Computed values

Compound & Space group & Method & Computed E$_{g}$ (direct) [eV] & Computed band gap with SOC [eV] \\
\hline
SrZnAs$_{2}$ & P2$_{1}$/m & HSE06 & 0.58 & 0.46 \\